r2SCAN+rVV10 run on amorphous TiO2 with 4.1 OH per nm², bis(ethylcyclopentadienyl)ruthenium adsorbed on a full inhibitor layer of pyridine (bound by pyridine + H* → C5H6N*; 1.4 per nm²), 1.46 nm² cell (remark: one patch of a glass that a learned potential made; the reference layer relaxed to a lower form) finished: d(Ru_ads–H_surf), shortest = 2.73 Å, z(Ru, precursor) − z(top heavy atom, undisturbed layer) = 1.0 Å, Bader net charge of the adsorbate = 0.03 e
HSE06 run on low-density amorphous InGaZnO₄ (5.24 g/cm³) containing one interstitial O₂ molecule, void-adjacent site where it sits as triplet O₂ in charge state 0, neither O bonded to a metal (remark: a learned potential made the glass; not checked against measurements, and a related check on crystals missed; one site in one model) finished: (0/2-) defect level below the bottom of the conduction band = 0.10 eV, (0/-) defect level below the bottom of the conduction band = 0.01 eV, (-/2-) defect level below the bottom of the conduction band = 0.18 eV
HSE06-D3(BJ)//r2SCAN+rVV10 with a ωB97M-V cluster correction run on α-cristobalite SiO2(101) with 4.9 single silanols per nm², etch step (*CH2)2(*O)SiF + HF(g) → (*CH2)2SiF2 + *OH (HF breaking the Si-O back bond; CH2 in place of two of the site's O neighbours), 1.63 nm² cell (remark: not checked against measurements) finished: E_ads of the reactant (negative if bound) = -0.63 eV, product energy relative to the separated reactants = -0.11 eV
a collision-limit estimate on CCSD(T)//PBE0-D3(BJ) run on gas-phase reaction As(tBu)Cl2 → AsCl2 + tBu (remark: not checked against measurements) finished: upper bound on log10(k∞/s⁻¹) at 200 °C = -7.5, upper bound on log10(k∞/s⁻¹) at 300 °C = -2.7, upper bound on log10(k∞/s⁻¹) at 400 °C = 0.7
PBEsol on r2SCAN geometries run on AlTi₂C (space group P6₃/mmc), Co_Al defect (remark: not checked against measurements) finished: solution energy of Co relative to bulk Co and bulk Al = 2.08 eV
RPBE on rescaled rev-vdW-DF2 geometries run on Si substituting for one Mo atom at a depth of 2.5 Å in Mo(111) (remark: the same calculation in rev-vdW-DF2 missed its lab check on pure metals; run without spin, though it may be magnetic) finished: substitution energy of Si for Mo relative to bulk Si and bulk Mo = -0.05 eV, solute segregation energy (zero at the corresponding site 5.2 Å deep, negative where this site is more stable) = 0.03 eV
CCSD(T)//ωB97X-D3(BJ) run on gas-phase dissociative electron attachment e⁻ + AlF3(SMe2) → AlF2(SMe2) + F⁻ (remark: not checked against measurements) finished: thermodynamic energy threshold E_thr at 0 K = 3.74 eV
ωB97M-V/SMD//B3LYP-D4 with 12 explicit outer waters run on the aqueous equilibrium [Si(H3SiO4)(OH)3] + H4SiO4 ⇌ [Si(H3SiO4)2(OH)2] + H2O, ligand, in any protonation state: silicate (remark: not checked against measurements, and ωB97M-V/SMD's mean absolute error on binding constants is 1.8 log units; a structure keeps a stray imaginary mode) finished: log K at 25 °C = 1.0, standard Gibbs energy of reaction (Δ_rG°) at 25 °C = -5.6 kJ mol⁻¹
CCSD(T) with measured sublimation enthalpies and rev-vdW-DF2's formation energy of the solid run on reaction MoH2Cp2(g) + 2 SiH2I2(g) → MoSi2(s) + CpH(g) + 5/2 C2H2(g) + 5/2 H2(g) + 4 I(g) finished: reaction enthalpy ΔH at T = 298 K = 9.55 eV
transition-state theory on optB88-vdW//r2SCAN+rVV10 run on pristine Ru(0001), reaction Hf(MeCp)2Me(OMe) → C14H19HfO* + H* (by C-H scission; Hf(MeCp)2Me(OMe) = methoxo(methyl)bis(methylcyclopentadienyl)hafnium) at a full inhibitor layer of acetylacetone (enol) (bound by Hacac → C5H7O2* + ½ H2; 2.5 per nm²), 10 Pa gas pressure, 1.57 nm² cell (remark: not checked against measurements; with estimated vibrations) finished: common logarithm of the forward reaction rate coefficient (per second, from the adsorbed state) at 250 °C = -6.1
PBEsol run on monoclinic (P21/c) Hf0.5Zr0.5O2 with La on 6.25% of the cation sites, Ti on 3.12% of the cation sites and compensating vacancies on 1.56% of the O sites, stress-free, one quasi-random Zr15Hf14La2TiO63 cell finished: ε_r^S (static, mean) = 20.5, lowest principal static dielectric constant at constant strain = 17.4, intermediate principal static κ at fixed strain = 21.0, largest eigenvalue of the static dielectric tensor at fixed strain = 23.1
rev-vdW-DF2 run on CCHCH2CCCH2CHC adsorbed on Ir(211) finished: shortest C–Ir bond length between adsorbate and surface = 1.94 Å, longest C-C bond length in the adsorbate = 1.53 Å
r2SCAN run on H interstitial in 1:4:1 (In:Ga:Zn) amorphous In-Ga-Zn oxide, averaged over O sites with 1 In + 3 Ga neighbours (remark: a learned potential made the glass; not checked against measurements) finished: energy referenced to the average over O sites, charge +1 = 0.25 eV
binary-encounter-Bethe (BEB) theory on Hartree-Fock orbitals with an ωB97M-V threshold run on gaseous AsF4, name: arsenic tetrafluoride (remark: not checked against measurements) finished: total electron-impact ionization cross section at 12 eV = 0.0100 Å², total electron-impact ionization cross section at 15 eV = 0.108 Å², total electron-impact ionization cross section at 20 eV = 0.438 Å², total electron-impact ionization cross section at 30 eV = 2.30 Å², total electron-impact ionization cross section at 50 eV = 4.57 Å², total electron-impact ionization cross section at 70 eV = 5.62 Å²
HSE06 run on ferroelectric orthorhombic HfO₂, Wᵢ defect, chemical potentials referenced to the elemental phases (remark: a lower state may be missing; a hybrid suits this metal reservoir poorly; not checked against measurements) finished: E_f(q = +1, E_F = E_VBM) = 4.17 eV, E_f(q = 0, E_F = E_VBM) = 8.61 eV
DD-r2SCAN run on wurtzite GaN (space group P63mc), Mn on Ga's site next to a vacancy of Ga, net spin 5 μB at charge 0 and 4 μB at charge -1 (remark: the spin is unsure) finished: mass-weighted displacement ΔQ between charge states 0 and -1 = 1.76 amu^½ Å, maximum atomic displacement between charge states 0 and -1 = 0.12 Å